Simulation summary

We ran RPBE//r²SCAN+rVV10 on the reaction N-SiH2Cl* + NH3 → N-SiH2(NH2)* + HCl (co-reactant's ligand exchange; following N-H* + SiH2Cl2 → N-SiH2Cl* + HCl; the grafted Si is bonded to one NH of the surface) on β-Si3N4(0001) terminated with 6.0 NH2 and 6.0 NH groups per nm² (1.50 nm² cell) (remark: r2SCAN+rVV10 missed its lab check on barriers) and found that its E_act, greatest rise from an energy minimum to a first-order saddle point is 0.73 eV, its transition-state energy relative to the separated reactants is 0.72 eV and its reverse reaction barrier, largest minimum-to-saddle-point rise is 0.22 eV. When the reaction O-AlMeCl* + N2H4 → O-AlCl(NHNH2)* + CH4 (co-reactant's ligand exchange; following O-H* + AlMe2Cl → O-AlMeCl* + CH4; the grafted Al is bonded to one O and one OH of the surface) on hydroxylated α-cristobalite SiO2(101) (single silanols, 4.9 OH/nm²) (1.63 nm² cell) is calculated with HSE06-D3(BJ)//r²SCAN+rVV10 with a CCSD(T) cluster correction (remark: r2SCAN+rVV10 missed its lab check on barriers; a lower path may exist), the reaction barrier with respect to the adsorbed initial state is 1.52 eV, the transition-state energy relative to the separated reactants is 0.25 eV and the reverse activation barrier Ea,r with respect to the adsorbed products is 1.22 eV. When the reaction O-SnCl3* + H2O → O-SnCl2(OH)* + HCl (co-reactant's ligand exchange; following O-H* + SnCl4 → O-SnCl3* + HCl; the grafted Sn is bonded to one O and one OH of the surface) on hydroxylated rutile SnO2(110) with 4.7 terminal OH and 4.7 bridging OH per nm² (1.29 nm² cell) is calculated with HSE06-D3(BJ)//r²SCAN+rVV10 (remark: r2SCAN+rVV10 missed its lab check on barriers; sensitive to the slab's thickness), the energy barrier measured from the adsorbed state is 1.07 eV, the transition-state energy relative to the separated reactants is 0.45 eV, the Eb,rev referenced to the adsorbed products is 0.22 eV and the overall kinetic barrier for reaction and desorption (largest cumulative climb between any state and a later one) is 1.23 eV. We ran HSE06-D3(BJ)//r²SCAN+rVV10 on the etch step (*Si)2(*SiH)Si(NH2) + HF(g) + H2O(g) → (*Si)2SiF(NH2) + *SiH2 + H2O(g) (HF breaking the Si-Si dimer bond, with H2O as the proton's relay) on Si(100)-(2×1) surface with one NH2 and one H per dimer (all NH2 on the same side of the dimer row) (1.18 nm² cell) (remark: r2SCAN+rVV10 missed its lab check on barriers) and found that its activation energy Ea with respect to the adsorbed reactant state is 2.19 eV. When the reaction SiH2Cl2(g) + Cl* → H* + SiHCl3(g) (exchange with a surface group; the two bonds swap partners) at a surface Sn atom next to Ge on Ge(001)-(2×1):Cl (2.56 nm² cell) is calculated with rev-vdW-DF2//r²SCAN+rVV10 (remark: not checked against measurements), the energy barrier measured from the adsorbed state is 1.18 eV, the transition-state energy relative to the separated reactants is 0.95 eV, the Eb,rev referenced to the adsorbed products is 1.35 eV and the overall kinetic barrier for reaction and desorption (largest cumulative climb between any state and a later one) is 1.18 eV. When the etch step (*Ge)GeH3 + HF(g) + H2O(g) → *GeH + GeH3F(g) + H2O(g) (HF breaking the last Ge-Ge back bond, with H2O as the proton's relay) on Ge(111), with one H on each top Ge atom (1.25 nm² cell) is calculated with HSE06-D3(BJ)//r²SCAN+rVV10 with a ωB97M-V cluster correction (remark: r2SCAN+rVV10 missed its lab check on barriers), the activation energy Ea with respect to the adsorbed reactant state is 1.72 eV, the transition-state energy relative to the separated reactants is 1.08 eV and the reverse activation barrier with respect to the adsorbed final state is 1.48 eV. When the reaction Zn(C2H5)2(g) → ZnC2H5* + C2H5* (dissociative adsorption; ZnC2H5 goes to the Ga rest atom and C2H5 to the Ga adatom) at an adatom and the nearest rest atom (bare Ga and bare Ga) on 2×2 Ga adatom structure of clean GaN(0001) (1.05 nm² cell) is calculated with r²SCAN+rVV10 (remark: this method missed its lab check on barriers; no saddle was found; one fragment hasn't reached its own site), the activation energy from the start of the reaction path is 0.00 eV. When the reaction PH2* → PH* + H* (decomposition of an adsorbed fragment; the group's H moves to a surface C atom that is two bonds from its site) at two neighbouring top atoms (C-PH2 and bare C) on otherwise H-covered diamond(111) (0.88 nm² cell) is calculated with RPBE//r²SCAN+rVV10 (remark: r2SCAN+rVV10 missed its lab check on barriers), the Ea is 0.28 eV and the Ea (reverse) is 1.02 eV. We ran r²SCAN+rVV10 on the reaction Si-C + CH3OH → Si-OCH3 + H-C of one molecule with one Si-C bond in SiBCN glass (H atomic fraction 8%, model stoichiometry Si28B24N54C8H10) (at one 1.9 Å bond picked as typical, with the attacked Si bonded to 3 N and 1 C, and the leaving C to 2 B and 2 Si at angles of 99°, 107° and 119° to the bond) (remark: barely checked against measurements; the glass is a bond-switching model; other bonds change too; this glass's gap and easiest reactions may be those of defects; probably about 0.2 eV too low, to judge by coupled cluster on molecules; the highest of 2 saddles; includes the molecule's move from another atom, where it may react more easily) and found that its reaction barrier measured from the molecule's most stable state beside the bond is 7.19 eV. When the reaction PH* → P* + H* (decomposition of an adsorbed fragment; the group's H moves to a surface Si atom that is two bonds from its site) bridging the two atoms of one dimer (Si and Si) on otherwise clean Si0.5Ge0.5(001)-2×1, strained to the lattice of Si (−2.0%) (2.36 nm² cell) is calculated with rev-vdW-DF2//r²SCAN+rVV10 (remark: r2SCAN+rVV10 missed its lab check on barriers; one random arrangement of the alloy), the Ea is 0.78 eV and the energy barrier of the reverse step is 0.69 eV. When the etch step *GaCl2 + Cl2(g) → *GaCl2-Cl + Cl (on 1 P), where Cl is shared with Ga (Cl2 splitting its Cl-Cl bond; once the site has reacted with 2 Cl2) on bare GaP(110) (1.25 nm² cell) is calculated with RPBE//r²SCAN+rVV10 (remark: not checked against measurements; a barrierless path may exist; a higher saddle may lie on the way; a lower path may exist; the molecule first splits at other atoms; the saddle covers only a later part of the step), the activation energy relative to the start of the reaction path is 0.31 eV and the transition-state energy relative to the separated reactants is -2.16 eV. We ran HSE06-D3(BJ)//r²SCAN+rVV10 on the reaction H* + H* → H2(g) (recombinative desorption) at two neighbouring top atoms (Al-H and Al-H) on AlN (0001) surface, H-covered (H on three top atoms in four, 1.00 nm² cell) (remark: r2SCAN+rVV10 missed its lab check on barriers; a higher saddle may lie on the way) and found that its Ea is 2.40 eV, its reverse reaction barrier, measured from an intermediate is 0.35 eV and its overall kinetic barrier (largest E_later − E_earlier over all pairs of states, counting desorption) is 2.83 eV. We ran RPBE//r²SCAN+rVV10 on the reaction O-H* + (O)2Ti(OiPr)2* → (O)3Ti(OiPr)* + iPrOH (later ligand exchange; following O-H* + Ti(OiPr)4 → O-Ti(OiPr)3* + iPrOH and then O-H* + O-Ti(OiPr)3* → (O)2Ti(OiPr)2* + iPrOH; the grafted Ti is bonded to two O and one OH of the surface) on (0001) surface of α-Al2O3, hydroxylated with 15.3 bridging OH per nm² (1.37 nm² cell) (remark: r2SCAN+rVV10 missed its lab check on barriers) and found that its E_act from the largest minimum-to-saddle rise is 0.44 eV, its reverse activation barrier Ea,r with respect to the adsorbed products is 0.20 eV and its overall kinetic barrier (largest E_later − E_earlier over all pairs of states, counting desorption) is 0.44 eV. We ran RPBE//r²SCAN+rVV10 on the reaction SiH2(NEt2)2 → SiH2(NEt2)* + NEt2* (dissociative adsorption) on pristine TiN(100) surface (1.16 nm² cell) (remark: r2SCAN+rVV10 missed its lab check on barriers; crowded by its periodic images; its electronic state is in doubt) and found that its energy barrier measured from the adsorbed state is 1.40 eV, its transition-state energy relative to the separated reactants is 1.62 eV, its energy barrier of the reverse step is 0.47 eV and its energetic span δE, max(Ej − Ei) with state j after state i is 1.62 eV. We ran r²SCAN on r²SCAN+rVV10 geometries on the reaction Si-OH + HBr → Si-Br + H2O of one molecule with one Si-OH bond in amorphous SiO2 containing one OH for every six silicon atoms (simulated as Si36O75H6) (at the bond with the lowest transition state found) (remark: barely checked against measurements; the glass is a bond-switching model; probably about 0.2 eV too low, to judge by coupled cluster on molecules) and found that its reaction barrier measured from the molecule's most stable state beside the bond is 0.79 eV. We ran r²SCAN+rVV10 on the reaction GeH4(g) → GeH3* + H* (dissociative adsorption) at the two atoms of one dimer (bare As and bare As) on bare (001) face of GaAs with the β-type centered (4×4) reconstruction (the dimer is the middle one of its block, 1.28 nm² cell) (remark: this method missed its lab check on barriers) and found that its energy barrier measured from the adsorbed state is 1.65 eV, its transition-state energy relative to the separated reactants is 1.40 eV and its energetic span δE, max(Ej − Ei) with state j after state i is 1.65 eV. When the reaction PH3(g) → PH2* + H* (dissociative adsorption) at two neighbouring top atoms (bare Si and bare Si) on otherwise H-covered 4H-SiC(0001) (0.98 nm² cell) is calculated with HSE06-D3(BJ)//r²SCAN+rVV10 (remark: r2SCAN+rVV10 missed its lab check on barriers; a spin crossing wasn't calculated), the energy barrier measured from the adsorbed state is 0.08 eV and the energy barrier of the reverse step is 2.35 eV. We ran ωB97M-V//r²SCAN+rVV10 on the reaction O-Ta(NtBu)(NEt2)2* + H2O → O-Ta(NtBu)(NEt2)(OH)* + HNEt2 (co-reactant's ligand exchange; following O-H* + Ta(NtBu)(NEt2)3 → O-Ta(NtBu)(NEt2)2* + HNEt2; the grafted Ta is bonded to two O of the surface) on monoclinic HfO2(-111) ALD starting surface with 2.3 terminal hydroxyls and 2.3 bridging hydroxyls (OH) per nm² (1.31 nm² cell) (remark: r2SCAN+rVV10 missed its lab check on barriers; a higher saddle may lie on the way; the barrier may be largely the molecule's release from another site) and found that its energy barrier measured from the adsorbed state is 1.25 eV, its transition-state energy relative to the separated reactants is -0.01 eV and its reverse barrier relative to an intermediate state is 1.22 eV.